According to HISS, Ba2Sr2Ge2AsSe7 [P1] (large pair separation) (remark: doubtful: it includes the strain energy of another functional's geometry) has a pair interaction energy E_int (negative values indicate attraction) of -0.180 eV. At the optB88-vdW level, Y2Pd6PS7 [Cm] (dopants close together) (remark: doubtful: it includes the strain energy of another functional's geometry) shows a pair interaction energy E_int (negative values indicate attraction) of -0.015 eV. At the DFT (PBEsol) level, GaPb7S4Te4 [P1] (middle pair) (remark: doubtful: the reference from which the result counts may be unsound) shows a pair interaction energy E_int (negative values indicate attraction) of -0.321 eV. According to HSE12s, Sc9NbGe6 [P-6] (dopants close together) (remark: doubtful: it includes the strain energy of another functional's geometry) has a pair interaction energy E_int (negative values indicate attraction) of -0.513 eV. At the SOGGA level, In4Al7GeP12 [P1] (dopants close together) (remark: doubtful: it includes the strain energy of another functional's geometry) shows a pair interaction energy E_int (negative values indicate attraction) of -0.255 eV. At the HISS level, LuGaB2O5N [P1] (large pair separation) (remark: doubtful: it includes the strain energy of another functional's geometry) shows a pair interaction energy E_int (negative values indicate attraction) of -0.018 eV. According to DFT (PBEsol), Sn6GaGe8C3 [Cm] (dopants close together) (remark: doubtful) has a pair interaction energy E_int (negative values indicate attraction) of 0.054 eV. According to PBEsol0, Mg7ReP4N12 [P1] (dopants close together) (remark: doubtful: it includes the strain energy of another functional's geometry) has a pair interaction energy E_int (negative values indicate attraction) of -1.559 eV. According to MACE-MPA-0 (machine-learned potential), Pd9Te16N2 [R3m] (large pair separation) has a pair interaction energy E_int (negative values indicate attraction) of -0.170 eV. At the PET-OMAD-S (machine-learned potential) level, MgCd7Se4Te4 [P3m1] (large pair separation) (remark: doubtful: the cells may differ in a second way, such as a distortion that only some of them made, so their differences needn't come from the stated change) shows a pair interaction energy E_int (negative values indicate attraction) of -0.248 eV. According to OFR2, Sr4Mg2In6Al7Cd [P-42m] (large pair separation) (remark: doubtful: it includes the strain energy of another functional's geometry) has a pair interaction energy E_int (negative values indicate attraction) of 0.093 eV. According to DFT (PBEsol), Ga2Al9InP6Sb6 [Pm] (far pair) has a pair interaction energy E_int (negative values indicate attraction) of 0.012 eV. According to PET-OMat-S (machine-learned potential), Y2Nb16C9 [R3m] (far pair) has a pair interaction energy E_int (negative values indicate attraction) of -0.173 eV. At the DFT-LDA level, InGa5AlSb7 [Cm] (large pair separation) (remark: doubtful: it includes the strain energy of another functional's geometry) shows a pair interaction energy E_int (negative values indicate attraction) of -0.020 eV. According to r2SCAN-L, Ta5CdS12 [P3] (large pair separation) (remark: doubtful: it includes the strain energy of another functional's geometry) has a pair interaction energy E_int (negative values indicate attraction) of -1.135 eV. According to MS-B86bl, Nb2Sn4S6Se5Cl [Cm] (dopants close together) (remark: doubtful: it includes the strain energy of another functional's geometry) has a pair interaction energy E_int (negative values indicate attraction) of -0.148 eV. At the PBEsol+D3(BJ) level, In3Si3PTe8 [C2/m] (large pair separation) (remark: doubtful: it includes the strain energy of another functional's geometry) shows a pair interaction energy E_int (negative values indicate attraction) of -0.109 eV. According to HISS, Cu4Zn2Sn2TeS5Se2 [P1] (pair in the middle configuration) (remark: doubtful: it includes the strain energy of another functional's geometry) has a pair interaction energy E_int (negative values indicate attraction) of 0.014 eV. At the PBEsol+D3(BJ) level, Rb5SrK2Zn4Ge4 [P1] (pair in the middle configuration) (remark: doubtful: it includes the strain energy of another functional's geometry) shows a pair interaction energy E_int (negative values indicate attraction) of -0.204 eV. At the rVV10 level, Co2S25 [P1] (pair in the middle configuration) shows a pair interaction energy E_int (negative values indicate attraction) of -1.756 eV. At the DFT (PBEsol) level, Zn25Cd2 [P1] (pair in the middle configuration) (remark: doubtful: the reference from which the result counts may be unsound) shows a pair interaction energy E_int (negative values indicate attraction) of -0.065 eV. According to HSE06 hybrid DFT, Au2SiSb5Se6 [P1] (dopants close together) (remark: doubtful: it includes the strain energy of another functional's geometry) has a pair interaction energy E_int (negative values indicate attraction) of -0.062 eV. According to PET-OMat-S (machine-learned potential), Pd9PtAl4 [P1] (middle pair) has a pair interaction energy E_int (negative values indicate attraction) of -0.023 eV. At the SevenNet-l3i5 (machine-learned potential) level, Ga7Al7O12F2 [R-3] (large pair separation) shows a pair interaction energy E_int (negative values indicate attraction) of 0.412 eV.